V3CoIr2 (space group C2/m) by DFT (LDA) (remark: doubtful: it includes the strain energy of another functional's geometry) => energy relative to the composition-weighted average of VIr and VCo in their P4/mmm forms -0.812 meV per atom